{"formula": "N at the Σ11 (113) symmetric tilt grain boundary about [1-10] in bcc Mo", "case": "solute coverage of one atom per 0.99 nm²", "xc": "r²SCAN", "remark": "not checked against measurements", "segregation energy of the interstitial solute to the free surface, referenced to an interstitial site in bulk Mo, most favourable site on either fracture surface (negative favours segregation) [eV]": -2.78}
{"formula": "O-segregated Mo(110)/Ru(0001) coincidence interface", "case": "one solute per 1.05 nm² of interface, lattice-matched at 15:16 surface cells with a 24.7° twist, mismatch strain of 3% and 0.9% taken up by Ru", "xc": "r²SCAN", "remark": "not checked against measurements; an idealized interface, with no sites tried inside the Ru", "free-surface segregation energy from an interstitial site in bulk Mo (negative if bound) (solute on the Ru fracture surface) [eV]": -3.01}
{"formula": "H at the coincidence interface of Mo(110) with N-terminated TiN(111)", "case": "one solute atom per 0.98 nm², matched at 14:13 surface cells, rotated by 0.8°, TiN strained by 0.2% and -2.7%", "xc": "r²SCAN", "remark": "not checked against measurements; an idealized interface, with no sites tried inside the TiN; the fracture surfaces are metastable", "free-surface segregation energy from an interstitial site in bulk Mo (negative if bound), solute on the Mo fracture surface [eV]": -1.57}
{"formula": "N-decorated Mo(110)–bcc Ta(110) coincidence interface", "case": "one solute per 0.63 nm² of interface, lattice-matched at 9:8 surface cells with a 19.5° twist, mismatch strain of 1.1% and 1.1% taken up by Ta", "xc": "r²SCAN", "remark": "not checked against measurements; an idealized interface, with no sites tried inside the Ta; an atom of the conductor has entered the other material", "free-surface segregation energy from an interstitial site in bulk Mo (negative if bound), solute on the Mo fracture surface [eV]": -2.48}
{"formula": "interfacial C in the Mo(110)/Ta-TaN(0001) coincidence interface (Ta-terminated TaN, WC structure type)", "case": "Γ = 1/1.05 atoms/nm², 15:14 interface supercell, twisted by 0.4°, TaN lattice strained 1.4% and -0.7%", "xc": "r²SCAN", "remark": "not checked against measurements; an idealized interface, with no sites tried inside the TaN; the host has moments that may be an artifact", "free-surface segregation energy from an interstitial site in bulk Mo (negative if bound), solute on the Mo fracture surface [eV]": -1.60}
{"formula": "O at the Mo/β-Si3N4 coincidence phase boundary, (110) plane of Mo against (0001) plane of β-Si3N4", "case": "Γ = 1/1.05 atoms/nm², 15:2 interface supercell, twisted by 19.5°, Si3N4 lattice strained 3.6% and 1.5%", "xc": "r²SCAN", "remark": "not checked against measurements; an idealized interface, with no sites tried inside the Si3N4; the fracture surfaces are metastable; includes a transfer of charge that parted faces wouldn't have", "E_seg,FS (interstitial site in bulk Mo, solute on the Si3N4 fracture surface, negative if favourable) [eV]": -0.83}